DFT results

Crystal, Space group, Case, Theory, Remark, Result
Mn3AlC, Pm-3m, compare: mixture, RPBE, -, RPBE band gap 0.00 eV
Sr10Ca2Ga4Al10O32Te, I-4, -, r2SCAN, -, shear modulus 49 GPa; E 125 GPa
SrMgMo6S8, P1, "neutral S vacancy, S-rich", r2SCAN+rVV10, -, energy of formation 3.52 eV
Ni2Ba3O6, "I4/mmm, #139", -, r2SCAN, the magnetic order is undecided, highest magnetic moment on any atom 0.92 Bohr magnetons; magnetic polarization J 0.00 T; absolute spin polarisation at the Fermi level 0.00 %; ferromagnetic stabilization energy relative to the lowest competing magnetic order -3 meV per magnetic atom
LiY2Sc3Si2Te, I4/mmm, -, r2SCAN, -, calculated bandgap 0.00 eV
NaCu3Sn2O6, C2/m, -, r2SCAN, -, E_f -1.36 eV atom⁻¹
HfAgCsTe3, "Cmcm, #63", (010) surface plane, r2SCAN+rVV10, -, γ_surf 0.37 J/m^2
AlBe2CN, "P6_3/mmc, #194", -, HSE06, -, calculated minimum direct band gap 4.24 eV
Zr2Cu3LiO6, "C2/m, #12", -, r2SCAN, -, net spin moment 0.00 μB per atom
Ga2NiLa2, "Cmcm, #63", "(100) surface plane, no spin", r2SCAN, -, γ_surf 1.08 J/m^2
Ti7Fe13O30, "P1, #1", -, r2SCAN+U, -, net spin moment 0.08 μB per atom
Sr2MgPt2, Immm, -, r2SCAN, -, lowest formation energy of an A_B + B_A antisite defect pair 1.31 eV